| compound | symmetry | system | theory | result |
|---|---|---|---|---|
| orthorhombic Hf2ZrTi2N5 | Imm2, no. 44 | biaxially strained by -1.6% in the (100) plane | DFT-LDA | DOS near EF (about ±0.2 eV) 0.351 states/eV per atom; ΔE vs. the undeformed cell 10.56 meV per atom; average in-plane normal stress (+ tensile, − compressive) -10.38 GPa |
| orthorhombic Co3Ni3Cd2N2 | Pmmm, no. 47 | +4.5% [100] uniaxial strain | DFT (PBE) | DOS near EF (about ±0.2 eV) 0.857 states/eV per atom; spin polarisation in the vicinity of the Fermi level -53.62 %; largest single-site spin moment (m_max) 1.141 μB |